compound, space group, functional, electron effective mass [m_e]
BaZnTe2O7, Ama2, r2SCAN, 1.10
C4H8ClN3O, P2_1/c, r2SCAN+rVV10, 4.40